Simulation summary

Crystal & Space group & Functional & Remark & Static dielectric constant ε$_0$ \\
\hline
BaPbO3 & R-3 & GGA-PBEsol & - & 15.4 \\
rhombohedral Cs2K2Sb2Zn & R-3m, No. 166 & GGA-PBEsol & doubtful & 8.9 \\
Sr$_4$TeSe$_3$ & R$\bar{3}$m, rhombohedral & r²SCAN & - & 10.6 \\
CsH$_2$As & C2, monoclinic & r²SCAN & - & 9.0 \\